When Li2CoGaF8 (lithium cobalt gallium fluoride) (space group Cmmm) is calculated with r2SCAN+U, the calculated minimum direct energy gap is 2.68 eV. We ran HSE06 on monostrontium ruthenate (SrRuO3) (space group R-3c) and found that its calculated band gap in one spin channel is 1.75 eV.